Simulation summary

Task: estimate the HSE06@PBE result for 4H-ZnS (initial space group P63mc, form 1).
Answer: calculated band gap 3.18 eV
In the lab, it shows a band gap of 3.85 eV (4H).

Task: estimate the MACE-MPA-0 (machine-learned potential) result for Ti₃CN₂ (space group P3̄m1, No. 164).
Answer: elastic constant C44 204.9 GPa, Poisson's ratio (Hill average) 0.216, longitudinal speed of sound in a polycrystal 10.06 km/s, transverse speed of sound in a polycrystal 6.053 km/s and elastic Debye temperature 933.3 K